Calculated properties

## Ba2Ir2Ga (C2/c)
r2SCAN meta-GGA results
V/N: 25.1 Å3/atom

## Sr2Ag2SeSF2 (P4mm)
r2SCAN meta-GGA results
effective mass of conduction electrons within the a–b plane: 0.32 m0
effective mass of electrons along the crystallographic c axis: 0.47 m0

## K3Li2F6 (Fmmm)
r2SCAN meta-GGA results
ħω_p: 1.60 eV
RMS Fermi velocity: 2.16 ×10⁵ m/s
figure of merit ρ0λ: 50.3 ×10⁻¹⁶ Ω m²
minimum plasma energy ħω_p: 0.06 eV
Drude plasma energy (maximum over directions): 2.76 eV
ρλ product along the best axis: 17.0 ×10⁻¹⁶ Ω m²

## CaPd4Ag8 (I4/mmm)
r2SCAN meta-GGA results
mean ε2 over 800–2500 nm (interband only, no Drude term): 32

## Tl3CrU2S6 (C2/m)
r2SCAN+rVV10 results
unsigned on-site spin magnetic moment (Cr, w/ SOC): 3.47 Bohr magnetons
unsigned on-site spin magnetic moment (U, w/ SOC): 2.05 Bohr magnetons
net spin magnetisation including spin-orbit coupling: 8.74 μB per formula unit

## C14H18O2 (P-1)
r2SCAN+rVV10 results
formation energy relative to the convex hull: 159 meV per atom
cohesive energy: 4.74 eV per atom
volumetric mass density: 1.37 g cm⁻³

## ScZr2Ti (Pmmn)
r2SCAN meta-GGA results
PDOS(EF) of scandium 3d orbitals per eV per atom of Sc: 0.95
PDOS(EF) of zirconium 4d orbitals per eV per atom of Zr: 0.91
PDOS(EF) of titanium 3d orbitals per eV per atom of Ti: 1.06

## ScC (Pnma)
r2SCAN meta-GGA results
principal EFG component Vzz at the C site: 1.20 ×10²¹ V/m²
C-site field-gradient asymmetry parameter: 0.28

## Ag3I2Cl (P3m1)
HSE06 hybrid DFT results
calculated minimum direct band gap: 2.16 eV
calculated E_gap with SO coupling: 1.88 eV
calculated Eg^dir (with SOC): 1.88 eV

## MgCdSn2As4 (I-4)
r2SCAN+rVV10 results
average Bader charge of Mg: 1.59 e
average Bader charge of Cd: 0.55 e
average Bader charge of Sn: 0.85 e
average Bader charge of As: -0.96 e

## Ba2SrF8 (C2/m)
HSE06 hybrid DFT results
largest magnitude of the magnetisation integrated over one F-centred atomic sphere: 0.57 Bohr magnetons

## SrCu2ZnAl (Imm2)
r2SCAN meta-GGA results
V/N: 18.9 Å3/atom